{"formula": "GB diffusion of H in the Σ5 (210)[001] symmetric tilt GB of fcc Ir", "xc": "RPBE", "remark": "the same calculation in r2SCAN missed its lab check", "E_a along [001], with any defect formation energy included [eV]": 0.45, "E_a along [1-20], with any defect formation energy included [eV]": 0.47, "activation energy in the easiest direction minus the bulk value [eV]": 0.14, "activation energy in the easiest direction minus the bulk value, plus the segregation energy [eV]": -0.68}
{"formula": "F on O's site in amorphous In-Ga-Zn oxide (In:Ga:Zn = 1:3:2)", "case": "at an O site originally bonded to Ga at 1.84 Å, Ga at 1.85 Å, Zn at 1.99 Å", "xc": "HSE06 (relaxed in HSE06)", "remark": "a learned potential made the glass; not checked against measurements; one site in one model; one of its charges may have a lower form; the ion has left its site, so it's more like an interstitial near a neutral vacancy; it settled at another place or with other bonds", "E_c − ε(-1/+1) [eV]": -0.38}
{"formula": "tetragonal (P42/nmc) Hf0.5Zr0.5O2 co-doped with Al on 6.25% and Ti on 3.12% of the cation sites, with compensating vacancies on 1.56% of the O sites", "case": "stress-free, one quasi-random Zr15Hf14Al2TiO63 cell", "xc": "r2SCAN+rVV10", "remark": "not checked against measurements; the tetragonal cell is distorted, and is tetragonal only on average", "mean high-frequency relative permittivity": 4.82}
{"formula": "Al3Ru2", "sg": "I4/mmm, #139", "case": "freestanding (110) thin film (t = 0.65 nm), 3 atomic layers, 300 K, current along [1-10]", "xc": "RPBE on rescaled r2SCAN geometries", "remark": "not checked against measurements", "ballistic-limit G/W (chemical potential shift Δμ = -0.2 eV) [G₀/nm]": 5.23, "ballistic-limit G/W (chemical potential shift Δμ = -0.1 eV) [G₀/nm]": 5.82, "ballistic-limit G/W (chemical potential shift Δμ = +0.1 eV) [G₀/nm]": 4.92, "ballistic-limit G/W (chemical potential shift Δμ = +0.2 eV) [G₀/nm]": 5.21}
{"formula": "amorphous phase of InGaZnO4 (3 K/ps quench)", "case": "O atom (bonded to 2 In, 1 Ga and 1 Zn; 2.57 Å from the defect) at an O vacancy holding one H (charge -1; as H on metal; the missing O was bonded to 1 In, 1 Ga and 1 Zn; nearest metals Ga at 1.6 Å, In at 1.9 Å, Zn at 1.9 Å, Ga at 3.2 Å and In at 3.5 Å)", "xc": "HSE06 on r2SCAN geometries", "remark": "such values missed their lab check; a learned potential made the glass; metals trap two of the electrons, and in HSE06 such forms are almost never as stable as charge +1; includes a lasting rearrangement of the glass", "¹⁷O quadrupolar coupling constant C_Q [MHz]": 6.31}
{"formula": "α-cristobalite SiO2(101) with 4.9 single silanols per nm²", "case": "etch step (*CH2)SiF(CH3)2 + HF(g) + NH3(g) → *CH3 + NH3(g) + SiF2(CH3)2(g) (HF breaking the last Si-C back bond, with NH3 as the proton's relay), 1.63 nm² cell", "xc": "transition-state theory on r2SCAN+rVV10", "remark": "this method missed its lab check on barriers; a higher saddle may lie on the way", "log10 of the rate constant in s⁻¹ for reaction from the adsorbed state at 25 °C": -15.2, "log10 of the rate constant in s⁻¹ for reaction from the adsorbed state at 250 °C": -3.4, "log10 of the rate constant in s⁻¹ for reaction from the adsorbed state at 600 °C": 2.9}
{"formula": "a shorted capacitor of tetragonal (P4mm) PbTiO3 (001) between RuO2-ended SrRuO3(001) electrodes", "case": "17 cation planes thick, ending in PbO, cubic perovskite SrRuO3 strained to fit the film, abrupt single-domain model, with Ca in place of all the outermost cations at its top interface, polarized away from the top interface, at the interface that the polarization points away from", "xc": "r2SCAN+rVV10", "remark": "not checked against measurements", "film–electrode spacing, measured from the outermost cations to the first electrode plane [Å]": 2.30, "buckling of the first electrode layer [Å]": 0.09, "electrode Bader charge (half nearest the interface) [e/nm²]": -0.35, "Bader atomic charge averaged over the film's outermost O atoms [e]": -1.13, "Δz_max of the film's O beyond its outermost cations [Å]": 0.35}
{"formula": "excess W atom in non-crystalline Si2N2O", "case": "mean over cells' lowest sites", "xc": "r²SCAN", "remark": "not checked against measurements; a learned potential made the glass; the guest binds to a flaw of the glass in some cells", "ε(+1/+2) − E_v [eV]": 0.67, "ε(0/+1) − E_v [eV]": 1.57}
{"formula": "Ru substituting for Co at the Σ3 (112)[1-10] symmetric tilt boundary in fluorite CoSi2", "case": "one solute atom per 1.04 nm²", "xc": "r²SCAN", "remark": "not checked against measurements; the fracture surfaces are metastable", "ΔW_sep per solute atom (Rice-Wang), as-cleaved solute site, negative for embrittlement [eV]": 0.51, "segregation-induced change in ideal work of fracture per unit area, solute staying at its as-cleaved site [J/m^2]": 0.08, "surface segregation energy from a substitutional site in bulk CoSi2, solute left at its as-cleaved site (negative if bound) [eV]": -0.51}
{"formula": "hydroxylated m-HfO2(-111) termination (per nm²: 2.3 terminal OH, 2.3 μ-OH, 2.3 H2O)", "case": "Sn atom (in C8H25N4Sn; bonded to 4 N, and to 2 O of the surface) of reacted Sn(NMe2)4 (turned into C8H25N4Sn (with H from the slab, on Hf and O)), coverage 0.76 per nm²", "xc": "HSE06 ΔSCF on r2SCAN+rVV10 geometries", "remark": "its lab check passed, but had no case like this; its calibration, in a metal, may not carry over; other products may be lower", "Sn 3d5/2 core-level binding energy (CLBE, from the surface's pre-adsorption vacuum level, aligned to one measured peak) [eV]": 491.42}
{"formula": "amorphous In-Ga-Zn-O (In:Ga:Zn = 1:4:1)", "case": "Ga atom (bonded to 4 O at 1.82 to 1.96 Å), defect-free, quenched sample 7", "xc": "r²SCAN", "remark": "such values missed their lab check; a learned potential made the glass", "⁷¹Ga NMR quadrupolar coupling parameter C_Q [MHz]": -25.7, "η_Q": 0.66}
{"formula": "O vacancy with Mg in place of Hf beside it near the interface of monoclinic HfO2(001) on amorphous SiO2", "case": "0.2 Å into the monoclinic HfO2 from interface 1", "xc": "HSE06", "remark": "one site in one model; this method missed its lab check", "a_iso (29Si, atom with the most spin, q = -1) [MHz]": -1166.2}
{"formula": "the reaction SiH3N(CH3)2* → N(CH3)2* + SiH3* on Ni-terminated δ-Ni2Si(100) (axes b < a < c) precovered with 5.7 Cl per nm²", "case": "1.05 nm² cell", "xc": "harmonic transition-state theory on optB88-vdW//rev-vdW-DF2", "remark": "the same calculation in rev-vdW-DF2 missed its lab check on clean surfaces' barriers; the layer rearranges into a higher form than its reference, and a lower one may exist; it may split as it lands; may be too fast, as any rise to the separated fragments isn't counted", "decadic logarithm of the forward rate coefficient in s⁻¹ at 200 °C": 2.7, "decadic logarithm of the forward rate coefficient in s⁻¹ at 300 °C": 4.2, "decadic logarithm of the forward rate coefficient in s⁻¹ at 400 °C": 5.2}
{"formula": "wurtzite GaN", "sg": "P63mc", "case": "N on Ga's site, charge -2, spin 1, about C1 symmetry, nucleus: Ga with 4 N at 1.93 to 1.96 Å, 5.55 Å from the atom with the most spin", "xc": "PBEsol on HSE06 geometries", "remark": "the state is in doubt; the ground state is unsure", "C_Q(⁶⁹Ga) [MHz]": -4.45, "net unpaired spin inside the atomic Voronoi polyhedron [electrons]": 0.004}
{"formula": "dissociation of adsorbed Cp into adsorbed cyclo[CCHCHCHCH] and an adsorbed H atom on the Si-terminated Mo5Si3(110) surface", "xc": "RPBE//rev-vdW-DF2", "remark": "not checked against measurements", "ΔE of reaction with adsorbates at infinite separation [eV]": -0.31}
{"formula": "amorphous In-Ga-Zn-O (In:Ga:Zn = 1:2:1)", "case": "O atom (of a hydroxyl; neighbours Ga at 1.96 Å (which has 5 O), Ga at 2.22 Å (5 O), In at 2.29 Å (4 O); H at 0.972 Å; 0.97 Å from the defect) at interstitial H (charge -1; as a hydroxyl; nearest metals Ga at 2.5 Å, Ga at 2.5 Å, Ga at 2.8 Å, In at 2.8 Å and In at 3.0 Å)", "xc": "HSE06 on r2SCAN geometries", "remark": "such values missed their lab check; a learned potential made the glass; it may ionize in a larger cell; metals trap two of the electrons, and in HSE06 such forms are almost never as stable as charge +1; includes a lasting rearrangement of the glass", "¹⁷O quadrupolar coupling constant C_Q [MHz]": -5.88, "η_Q": 0.59}